Calculated properties

Q: What does r2SCAN+rVV10 give for the reaction O-H* + O-SiH(NMe2)2* → (O)2SiH(NMe2)* + HNMe2 (later ligand exchange; following O-H* + SiH(NMe2)3 → O-SiH(NMe2)2* + HNMe2; the grafted Si is bonded to one O of the surface) on hydroxylated α-Al2O3(0001) with 15.3 bridging OH/nm² (1.37 nm² cell)?
A: The d(H–N) at the TS (bond formed) is 1.07 Å, the d(Si–O) at the TS (bond formed) is 2.01 Å, the R(O-H) in the transition-state geometry, bond broken is 1.53 Å, the R(Si-N) in the transition-state geometry, bond broken is 1.95 Å and the lower bound on the imaginary frequency of the transition state is 818 cm-1.